First-principles data

r²SCAN gives a (1 0 0)-oriented BaPtP surface (P213) (top layer P, then BaPt) an outward displacement of the outermost P atoms relative to the slab centre of -0.05 Å. r²SCAN predicts that a (1 0 1)-oriented La2NbO5 surface (I4/m) (top layer O, then La) has an outward displacement of the outermost O atoms relative to the slab centre of 0.08 Å. r²SCAN predicts that a (0 1 0)-oriented MgZn3O4 surface (Pmn21) (top layer Zn2O2, then MgZnO2) has an outward displacement of the outermost O atoms relative to the slab centre of -0.05 Å and an outward displacement of the outermost Zn atoms relative to the slab centre of -0.31 Å. r²SCAN predicts that a (0 0 1)-oriented LaY3S6 surface (P21/m) (top layer S, then YS) has an outward displacement of the outermost S atoms relative to the slab centre of 0.10 Å. r²SCAN gives a (1 0 1)-oriented Rb2RuO4 surface (Pnma) (top layer 2 O, then Rb) an outward displacement of the outermost O atoms relative to the slab centre of -0.09 Å. r²SCAN gives a (0001)-oriented LiTaO2 surface (P63/mmc) (top layer a half layer of Li, then O) (remark: The ionisation energy lies outside the usual range, so it may be wrong) an outward displacement of the outermost Li atoms relative to the slab centre of -0.39 Å. r²SCAN+rVV10 gives a (1 1 0)-oriented HfTe4 surface (P4/mcc) (top layer Te, then Te and Hf) an outward displacement of the outermost Te atoms relative to the slab centre of -0.10 Å. r²SCAN gives a (1 0 1)-oriented YTiGe surface (P4/nmm) (top layer a half layer of Ge, then Ti) an outward displacement of the outermost Ge atoms relative to the slab centre of -0.18 Å. r²SCAN predicts that a (1 0 0)-oriented Cu2SnO3 surface (Imm2) (top layer Cu2SnO3, then Cu2SnO3) has an outward displacement of the outermost Cu atoms relative to the slab centre of -0.30 Å and an outward displacement of the outermost Sn atoms relative to the slab centre of 0.26 Å. r²SCAN gives a (1 0 1)-oriented SrAg2Sn2 surface (I4/mmm) (top layer a half layer of Sr, then Ag) an outward displacement of the outermost Sr atoms relative to the slab centre of -0.49 Å. r²SCAN gives a (0 0 1)-oriented Ba3Fe2O5Te surface (P4/mmm) (top layer a half layer of Te, then Ba) an outward displacement of the outermost Te atoms relative to the slab centre of -0.35 Å. r²SCAN gives a (11-20)-oriented Sr3NiRhO6 surface (R-3c) (top layer 2 Sr, then 2 O) an outward displacement of the outermost Sr atoms relative to the slab centre of -0.15 Å. r²SCAN+rVV10 predicts that a (0 0 1)-oriented RbPrTe4 surface (P4/nbm) (top layer a half layer of Rb, then 2 Te) (remark: The ionisation energy lies outside the usual range, so it may be wrong) has an outward displacement of the outermost Rb atoms relative to the slab centre of -0.29 Å. r²SCAN gives the (100) surface of SmTiO3Cl (C2/m) (ending in O over TiCl) an outward displacement of the outermost O atoms relative to the slab centre of 0.11 Å. r²SCAN predicts that a (1 3 0)-oriented BaCoOS surface (Cmcm) (top layer Co, then Ba) has an outward displacement of the outermost Co atoms relative to the slab centre of -0.49 Å. r²SCAN gives a (1 1 0)-oriented LaV2Al20 surface (Fd-3m) (top layer a half layer of VAl, then 2 Al) an outward displacement of the outermost V atoms relative to the slab centre of -0.17 Å and an outward displacement of the outermost Al atoms relative to the slab centre of -0.29 Å. r²SCAN gives a (10-11)-oriented Zr5Pt3 surface (P63/mcm) (top layer a half layer of ZrPt, then Zr) an outward displacement of the outermost Pt atoms relative to the slab centre of -0.30 Å and an outward displacement of the outermost Zr atoms relative to the slab centre of -0.40 Å. r²SCAN gives the (111) surface of B2 NiAl (Pm-3m) (ending in half a plane of Ni over Al) an outward displacement of the outermost Ni atoms relative to the slab centre of -0.32 Å. r²SCAN predicts that a (0 1 1)-oriented CaAu2 surface (Imma) (top layer CaAu, then Au) has an outward displacement of the outermost Ca atoms relative to the slab centre of -0.15 Å and an outward displacement of the outermost Au atoms relative to the slab centre of -0.15 Å. r²SCAN gives the (100) surface of alpha-NbO2 (I41/a) (ending in O over O and Nb) an outward displacement of the outermost O atoms relative to the slab centre of -0.20 Å. r²SCAN gives a (1 0 0)-oriented UAs2 surface (P4/nmm) (top layer UAs2, then UAs2) an outward displacement of the outermost U atoms relative to the slab centre of -0.19 Å. r²SCAN gives a (2 1 0)-oriented NbNiGe surface (Pnma) (top layer Ge, then Nb) an outward displacement of the outermost Ge atoms relative to the slab centre of 0.05 Å. r²SCAN gives a (1 0 1)-oriented Zr2FePdBi2 surface (I-42d) (top layer a half layer of ZrBi, then Pd) an outward displacement of the outermost Zr atoms relative to the slab centre of -0.34 Å and an outward displacement of the outermost Bi atoms relative to the slab centre of 0.03 Å. r²SCAN gives the (011) surface of BaIn2O4 (P21/c) (ending in O (out of BaIn2O2) over BaIn2O (out of BaIn2O2) and 2 O) an outward displacement of the outermost O atoms relative to the slab centre of 0.08 Å.